When Sn3Si3Ge2 (P1) is calculated with SCAN (remark: doubtful: it includes the strain energy of another functional's geometry), the enthalpy of mixing ΔH$_{mix}$ from the R3 end members Sn$_3$Ge$_5$ and Sn$_3$Si$_5$ is 10.94 meV per atom.
We ran LDA on Ge$_4$SiSn$_3$ (R3) (remark: doubtful: it includes the strain energy of another functional's geometry) and found that its enthalpy of mixing ΔH$_{mix}$ from the R3 end members Sn$_3$Ge$_5$ and Sn$_3$Si$_5$ is -3.772 meV per atom.